Calculated properties

At the r²SCAN level, monoclinic BeZn₂CdSeTe₃ (Cm, #8) shows a bulk modulus of 51 GPa. According to HSE, Ti7RhAl4C4 (C2/m) (close pair) (remark: doubtful: it includes the strain energy of another functional's geometry) has an interaction energy of the pair (negative for attraction) of -0.959 eV.